r2SCAN run on LiPdBe4 in F-43m finished: bulk modulus B = 119 GPa
Boltzmann transport at a constant relaxation time (r2SCAN's bands fitted to HSE06's, with spin-orbit coupling) run on Cs2 Ni1 Te2 in Pnnm, #58 finished: conductivity effective mass m*c at 600 K for a hole concentration of 10²¹ cm⁻³ = 2.85 mₑ, p-type Seebeck coefficient S (CRTA, p = 10²¹ cm⁻³, T = 600 K) = 97 μV K⁻¹, n-type power factor anisotropy at 600 K (best-axis peak over worst-axis value at the same doping) = 142.0, best-to-worst-axis S²σ ratio at 600 K, at the hole concentration that maximizes the best-axis S²σ = 1000, Nv*K* (n-type, n = 10²¹ cm⁻³, T = 600 K) = 4.5, hole complexity factor at 600 K and p = 10²¹ cm⁻³ = 0.5
HSE06 run on rubidium zinc bromide (Rb2ZnBr4) in P2_1/m, #11 finished: calculated band gap = 4.91 eV
HSE06, with r2SCAN's spin-orbit correction run on In1 S2 Sc1 in P6_3/mmc, #194 finished: calculated photodiode Eg = 0.91 eV
r2SCAN run on Ir3AlGe3 in P41212, (213) surface (remark: may be polar) finished: specific surface energy = 1.72 J/m^2
r2SCANh run on Lu1 N1 O4 in I-4, #82 finished: magnetic moment = 0.00 μB per atom
r2SCAN+DMFT at 600 K with no U on the anions, paramagnetic, at long wavelengths run on Ca2 O4 V1 in Pbam, #55 finished: long-wavelength refractive index from DMFT = 2.18
ensemble Monte Carlo (on r2SCAN's valleys corrected by HSE06) run on Mg1 S2 Zn1 in Cmmm, #65 finished: percentage fall in electron velocity from its maximum on doubling the field = 20 %, electron peak velocity v_peak = 1.83 10⁷ cm/s, field required for 90% of maximum electron velocity = 93 kV/cm, MC-simulated electron mobility μn along the applied field = 310 cm2/V·s, electric field at peak electron drift velocity = 130 kV/cm, electron ⟨E⟩ at 100 kV/cm = 0.158 eV
r2SCAN run on Ba4 O9 Ru2 in P6_3/mmc, #194 finished: calculated minimum vertical gap between the valence and conduction bands = 1.52 eV
optB86b-vdW run on F4 N2 O2 Ru1 in C2/m, #12 finished: formation energy from the elements = -0.94 eV atom⁻¹
r2SCAN+rVV10 run on CsLaTe2 in R-3m finished: magnetic moment = 0.00 μB per atom
derived from AMSET without the carriers' screening of phonons (r2SCAN's bands fitted to HSE06's, with spin-orbit coupling), and from the phonons' Boltzmann equation (r2SCAN+rVV10) run on Be1 Sb2 Sn1 in I-42d, #122 finished: dimensionless figure of merit at 600 K, optimised over electron concentration, with the phonon thermal conductivity scaled from 300 K = 0.26
phonons at Γ and the response to a field (r2SCAN+rVV10) run on caesium auride (CsAu) in Fm-3m, #225, temperature: 600, bands: hse06, carriers: electrons, doping: 19 finished: relative permittivity εr (static, AMSET input) = 6.1, effective PO phonon energy ħω_PO = 9 meV
r2SCAN run on Mg1 O6 Sr2 Te1 in I4/m, #87 finished: m*_DOS,e = 0.44 mₑ, hole DOS mass = 7.02 mₑ, smallest vertical gap to the next band up among states near the conduction band edge = 2.62 eV, m*e along the lightest axis = 0.42 mₑ, m*e along the heaviest axis = 0.47 mₑ, absolute CBM offset between spin channels = 0.00 eV
PBEsol, with the gap widened to HSE06's run on CsPrMgCd2S5 in P3m1, carriers: electrons (remark: 4f levels left out) finished: high-frequency dielectric constant with the band gap corrected to the HSE06 value = 4.7, static dielectric constant with the band gap corrected to the HSE06 value = 11.1
r2SCAN+rVV10 run on Ge3 S8 Si1 in P2_1/m, #11 (remark: relaxed again to a c axis 7% longer than its try's) finished: static εr = 6.5
r2SCAN run on (012) K5 O1 surface in Pmmn, #59 finished: specific surface energy = 0.12 J/m^2
HSE06 run on Bi1 La1 Nd2 O4 Te1 Th1 in P4mm, #99 (remark: 4f levels left out) finished: calculated band gap = 0.38 eV
HSE06 with spin-orbit coupling where it matters, at 300 K run on γ-germanium(II) telluride in Pnma, #62 finished: hole density-of-states effective mass (HSE06) = 0.21 mₑ
Boltzmann equation in PET-MAD, on a structure that the potential relaxed and DFT didn't run on YScCSe in R3m, temperature: 300 finished: off-diagonal fraction κOD/κL at 300 K (phonon Boltzmann transport, MLFF) = 1.45 %, 4-phonon scattering normalised by total scattering for heat-transporting modes at 300 K (phonon Boltzmann equation, MLFF) = 6.1 %, Λ at κ_cum/κL = 0.5 (MLP-based phonon BTE, 300 K) = 21.2 nm, a-axis lattice thermal conductivity at 300 K (BTE, machine-learned potential) = 7.13 W/mK, lattice thermal conductivity along the b axis at 300 K from the Boltzmann transport equation with a machine-learning potential = 7.13 W/mK, lattice thermal conductivity along the c axis at 300 K (BTE, MLIP) = 8.22 W/mK
r2SCAN run on zirconium(III) nitride (ZrN) in P6_3/mmc, #194 finished: electrical resistivity at 300 K = 30.8 μΩ-cm [experiment: ZrN (Fm-3m): resistivity 21.1 μΩ cm (298 K)]
Boltzmann equation in PET-MAD, on a structure that the potential relaxed and DFT didn't run on AgBa2CaHf3TaO12 in P1, temperature: 300 finished: orientationally averaged κph at T = 300 K from the BTE with MLIP force constants = 1.76 W/mK, BTE-calculated κ_latt in the direction of easiest heat flow at 300 K (ML interatomic potential) = 1.82 W/mK, lowest directional lattice thermal conductivity at 300 K from the Boltzmann transport equation with a machine-learning interatomic potential = 1.70 W/mK, ratio of largest to smallest principal lattice thermal conductivity at 300 K from the phonon Boltzmann equation with a machine-learnt potential = 1.07, Tr(κL)/3 of the isotope-pure crystal at 300 K from the phonon Boltzmann equation with an ML interatomic potential = 1.76 W/mK, off-diagonal fraction κOD/κL at 300 K (phonon Boltzmann transport, MLFF) = 43.79 %
HSE06 run on Bi4 Pb7 Te13 in P-1, #2 finished: calculated minimum vertical gap between the valence and conduction bands = 1.18 eV
G0W0@r2SCAN (with r2SCAN's spin-orbit coupling added) run on Ca2In4As3P in P3m1 finished: calculated spin-orbit-corrected G0W0 minimum direct gap = 0.87 eV, calculated difference between the direct and fundamental band gaps (G0W0+SOC) = 0.00 eV
r2SCAN+rVV10 run on Ba1 Li2 Se4 Si1 in I-42m, #121 finished: shear modulus = 21 GPa, Young's modulus of elasticity = 53 GPa
Meep, on r2SCAN run on B1 Pt6 Sn2 in Fm-3m, #225 finished: extinction ratio of the wire grid at 193 nm = 23.0 dB, optical transmission through the wire-grid polarizer (WGP) at 193 nm = 30 %
r2SCAN run on Ba4 Hf7 O24 Pt1 Ra4 in P-3m1, #164 finished: volumetric mass density = 9.04 g/cm3, energy above the convex hull of competing phases = 11 meV atom⁻¹, cohesive energy per atom = 6.67 eV atom⁻¹
r2SCAN run on Li2 Mo3 N6 W1 in P6_3/mcm, #193 (remark: the magnetic order is undecided) finished: maximum local moment m_max = 0.58 μB, volume magnetization μ0M = 0.00 T, magnitude of the spin polarization at the Fermi level = 0.00 %, E(lowest non-FM order) − E(FM) = -7.4 meV per magnetic atom
r2SCAN run on dibarium germanate (Ba2GeO4) in P2_1/c, #14, (001) facet finished: IP = 4.43 eV
Boltzmann equation in r2SCAN+rVV10 run on Mg3 S4 V1 in Pm-3m, #221, temperature: 300 finished: mean ratio of phonon line width to phonon frequency at 300 K (DFT-BTE, r2SCAN) = 0.99 %, coherence fraction κC/(κP + κC) at 300 K from r2SCAN BTE calculations = 1.95 %
r2SCAN+rVV10 run on Ga1 In5 O8 in F-43m, #216 finished: energy width ΔE of the transparent range above the lowest plasmon resonance = 0.00 eV, hyperbolic window width ΔE = 0.00 eV, metric chroma (C*) = 21, CIE L* = 34, a* (CIE 1976 L*a*b*) = 13, colour coordinate b* = 16
Boltzmann equation in PET-MAD, on a structure that the potential relaxed and DFT didn't run on yttrium monoaluminate (YAlO3) in Pnma, #62, temperature: 300 finished: orientationally averaged κph at T = 300 K from the BTE with MLIP force constants = 9.64 W/mK, Tr(κL)/3 of the isotope-pure crystal at 300 K from the phonon Boltzmann equation with an ML interatomic potential = 9.65 W/mK, mean relative phonon linewidth at 300 K (BTE, machine-learning potential) = 1.50 %, off-diagonal fraction κOD/κL at 300 K (phonon Boltzmann transport, MLFF) = 6.00 %, 4-phonon scattering normalised by total scattering for heat-transporting modes at 300 K (phonon Boltzmann equation, MLFF) = 3.0 %, Λ at κ_cum/κL = 0.5 (MLP-based phonon BTE, 300 K) = 40.7 nm [experiment: thermal conductivity 11 W/(m K) (orthorhombic, single crystal, 300 K, undoped)]